First-principles data

Q: What does PBEsol give for RhTi<sub>2</sub> (I4/mmm, No. 139) (uniaxial strain ∥ [001]: -3%, transverse dimensions constant)?
A: The lowest optical phonon at the zone centre (negative if imaginary) is 186.9 cm⁻¹.

Task: estimate the r2SCAN result for HgCd<sub>2</sub>MgTe<sub>4</sub> (I-42m, No. 121).
Answer: lowest optical phonon at the zone centre (negative if imaginary) 29.59 cm⁻¹, mean lattice thermal conductivity at 300 K 1.774 W/(m K), lattice thermal conductivity across the c axis at 300 K 1.819 W/(m K), lattice thermal conductivity along the c axis at 300 K 1.685 W/(m K) and mean lattice thermal conductivity at 300 K with a single isotope of each element 1.784 W/(m K)

Q: What does PET-OMAD-S (machine-learned potential) give for Mg2GeO4 (Fd-3m) (+3% uniaxial strain along [001], other dimensions held)?
A: The lowest optical phonon at the zone centre (negative if imaginary) is 166.3 cm⁻¹.

Q: What does PBEsol give for LiZnN (F-43m)?
A: The lowest optical phonon at the zone centre (negative if imaginary) is 340.5 cm⁻¹, the mean lattice thermal conductivity at 300 K is 14.99 W/(m K) and the mean lattice thermal conductivity at 300 K with a single isotope of each element is 17.73 W/(m K).

Task: estimate the LDA result for Ir<sub>3</sub>SrB<sub>2</sub> (P6/mmm, No. 191).
Answer: lowest optical phonon at the zone centre (negative if imaginary) 90.99 cm⁻¹

Q: What does PBEsol give for Al<sub>2</sub>In<sub>3</sub>AsSb<sub>4</sub> (R3m, No. 160)?
A: The lowest optical phonon at the zone centre (negative if imaginary) is 27.06 cm⁻¹.

Task: estimate the r2SCAN result for Mg<sub>2</sub>SeTe (P3m1, No. 156).
Answer: lowest optical phonon at the zone centre (negative if imaginary) 51.08 cm⁻¹, mean lattice thermal conductivity at 300 K 12.49 W/(m K), lattice thermal conductivity across the c axis at 300 K 13.26 W/(m K), lattice thermal conductivity along the c axis at 300 K 10.95 W/(m K) and mean lattice thermal conductivity at 300 K with a single isotope of each element 13.23 W/(m K)

Task: estimate the HSE06 result for In3AlAs4 (R3m).
Answer: lowest optical phonon at the zone centre (negative if imaginary) 39.48 cm⁻¹

Task: estimate the PBEsol result for ZnSnF6 (Fm-3m).
Answer: lowest optical phonon at the zone centre (negative if imaginary) -57.77 cm⁻¹, mean electronic relative permittivity 2.202, long-wavelength refractive index (mean over directions) 1.484 and birefringence (extraordinary less ordinary index) 0.000

Task: estimate the HSE06 result for Rb2LiBi (Cmcm) (+1% biaxial strain in the (001) plane).
Answer: lowest optical phonon at the zone centre (negative if imaginary) 39.40 cm⁻¹

Q: What does HSE06 give for Ti<sub>2</sub>Hf<sub>2</sub>O (P4/mmm, No. 123)?
A: The lowest optical phonon at the zone centre (negative if imaginary) is 124.8 cm⁻¹.

Q: What does r2SCAN give for beta-cristobalite SiO<sub>2</sub> (I-42d, No. 122) (+2% [100] uniaxial strain)?
A: The lowest optical phonon at the zone centre (negative if imaginary) is 118.8 cm⁻¹.

Q: What does PBEsol give for InScRbCsO<sub>4</sub> (P2/m, No. 10)?
A: The lowest optical phonon at the zone centre (negative if imaginary) is 58.84 cm⁻¹, the mean electronic relative permittivity is 4.375 and the long-wavelength refractive index (mean over directions) is 2.092.

Task: estimate the LDA result for AlInAgZr (Pmmm, No. 47).
Answer: lowest optical phonon at the zone centre (negative if imaginary) 87.82 cm⁻¹

Task: estimate the r2SCAN result for Sr3AsBr3 (Pm-3m).
Answer: lowest optical phonon at the zone centre (negative if imaginary) 37.22 cm⁻¹, mean lattice thermal conductivity at 300 K 2.215 W/(m K) and mean lattice thermal conductivity at 300 K with a single isotope of each element 2.225 W/(m K)

Q: What does LDA give for AlAuTa<sub>2</sub> (I4/mmm, No. 139)?
A: The lowest optical phonon at the zone centre (negative if imaginary) is 103.4 cm⁻¹.

Q: What does PET-OMat-S (machine-learned potential) give for Pb2MnO3 (Immm) (remark: not the ground state)?
A: The lowest optical phonon at the zone centre (negative if imaginary) is -120.1 cm⁻¹.

Q: What does PET-MAD-S 1.6 (machine-learned potential) give for CaScPt2Ga2 (P-3m1)?
A: The lowest optical phonon at the zone centre (negative if imaginary) is 66.89 cm⁻¹.

Task: estimate the r2SCAN result for RbCsTe (P4<sub>2</sub>/mmc, No. 131).
Answer: lowest optical phonon at the zone centre (negative if imaginary) 40.40 cm⁻¹, mean electronic relative permittivity 3.253, long-wavelength refractive index (mean over directions) 1.804 and birefringence (extraordinary less ordinary index) 0.000

Task: estimate the PBEsol result for SnBeLi<sub>2</sub>S<sub>4</sub> (I-4, No. 82).
Answer: lowest optical phonon at the zone centre (negative if imaginary) 116.4 cm⁻¹, mean electronic relative permittivity 5.297, long-wavelength refractive index (mean over directions) 2.302 and birefringence (extraordinary less ordinary index) 0.095

Q: What does PBEsol give for CsNa2I3 (P-3m1)?
A: The lowest optical phonon at the zone centre (negative if imaginary) is 37.86 cm⁻¹, the mean electronic relative permittivity is 3.326, the long-wavelength refractive index (mean over directions) is 1.824 and the birefringence (extraordinary less ordinary index) is 0.031.

Task: estimate the PBEsol result for Pd<sub>2</sub>Pt (Cmcm, No. 63).
Answer: lowest optical phonon at the zone centre (negative if imaginary) 111.9 cm⁻¹

Task: estimate the LDA result for NiPtMo<sub>2</sub> (Pmmm, No. 47).
Answer: lowest optical phonon at the zone centre (negative if imaginary) 124.4 cm⁻¹

Q: What does r2SCAN give for SnHgNa<sub>2</sub>S<sub>3</sub>Te (Cm, No. 8)?
A: The lowest optical phonon at the zone centre (negative if imaginary) is 32.76 cm⁻¹.

Task: estimate the PBEsol result for Al<sub>2</sub>GaCuIr<sub>2</sub>Ti<sub>3</sub> (Amm2, No. 38).
Answer: lowest optical phonon at the zone centre (negative if imaginary) 91.79 cm⁻¹

Q: What does Stillinger-Weber (force field) give for Hg2SeTe (R3m) (+1.5% biaxial strain in the (11-20) plane)?
A: The lowest optical phonon at the zone centre (negative if imaginary) is 27.71 cm⁻¹.

Task: estimate the HSE06 result for TiAsH (F-43m, No. 216).
Answer: lowest optical phonon at the zone centre (negative if imaginary) -522.6 cm⁻¹

Task: estimate the PBEsol result for Zn<sub>2</sub>MgSrGe<sub>2</sub> (P-3m1, No. 164) (under biaxial strain of -1.6% in the (0001) plane).
Answer: lowest optical phonon at the zone centre (negative if imaginary) 44.20 cm⁻¹

Q: What does r2SCAN give for CrP (Cmcm, No. 63)?
A: The lowest optical phonon at the zone centre (negative if imaginary) is 121.9 cm⁻¹.

Q: What does PET-OMat-S (machine-learned potential) give for SnNi<sub>2</sub>Sc<sub>2</sub> (Cmmm, No. 65)?
A: The lowest optical phonon at the zone centre (negative if imaginary) is 104.6 cm⁻¹.

Task: estimate the HSE06 result for TiRhPtAu (Pmmm) (on the lattice of ZrRhPtAu).
Answer: lowest optical phonon at the zone centre (negative if imaginary) -100.4 cm⁻¹

Task: estimate the PBEsol result for Hf2WN3 (Immm).
Answer: lowest optical phonon at the zone centre (negative if imaginary) -81.08 cm⁻¹